DFT results

3C-SiC (F-43m)
functional: DFT (PBE)
ΔE relative to P63mc: 0.51 meV atom⁻¹

rocksalt ZnS
functional: DFT (r2SCAN)
ΔE relative to P63mc: 313.8 meV atom⁻¹